Calculated properties

| compound | method | remark | Δ_rE for separately adsorbed species [eV] |
|---|---|---|---|
| elementary step Ru(CH3C(O)CHC(CH2)O)(ads) → Ru(ads) + CH3C(O)CHC(CH2)O(ads) on the Ru(10-15) surface | rev-vdW-DF2 | this method puts whole depositions too far uphill | 0.31 |